DFT results

A vacancy of Al in alpha-Al2O3 (space group R-3c) (charge +3, spin 2, about C1 symmetry) was studied in DD-PBE0 on HSE06 geometries (remark: a lower, rearranged state exists; the state is in doubt; the ground state is unsure), where its net spin on all the Al atoms equals -0.07 electrons and its net spin on all the O atoms equals 4.07 electrons.